At the DFT (PBEsol) level, Ti3Sn(001) surface [Cmcm, #63] (7.0 Å slab) shows an electron work function of 4.30 eV.